DFT results

| compound | symmetry | method | ΔH_f [eV/atom] |
|---|---|---|---|
| MgNi2In4 | R-3m | r²SCAN | -0.13 |